Computed values

According to HSE06, a regular Si–Si bond with an extra F near the interface of SiO₂ on Si₀.₅Ge₀.₅(001) strained to the silicon lattice (1.6 Å into the Si0.5Ge0.5 from interface 1) (remark: one site in one model; a metastable level; the passivant doesn't stay bonded at the defect; its depth differs with its charge; this method missed its lab check) has a thermodynamic charge transition level ε(+1/0) referenced to the Si₀.₅Ge₀.₅ valence band maximum of 0.49 eV and a thermodynamic charge transition level ε(0/-1) referenced to the Si₀.₅Ge₀.₅ valence band maximum of 0.24 eV.